Computed values

formula; system; theory; DOS within ~0.4 eV of EF [states/eV per atom]
CsCl-type ruthenium monosilicide; Ru-site Mn, sublattice concentration 1/16; GGA-PBEsol; 0.170